DFT results

Task: estimate the r²SCAN result for an O atom (neighbours Ga at 1.82 Å (which has 4 O), In at 2.10 Å (5 O), In at 2.25 Å (6 O); 2.72 Å from the defect) at interstitial H (charge -1; as H on metal; nearest metals In at 1.8 Å, In at 1.9 Å, In at 2.6 Å, Zn at 3.2 Å and In at 3.6 Å) in amorphous InGaZnO₄ quenched at 270 K/ps (remark: such values missed their lab check; a learned potential made the glass; usually not the lowest form at this charge).
Answer: NQCC C_Q for ¹⁷O 3.93 MHz and quadrupole asymmetry parameter η 0.34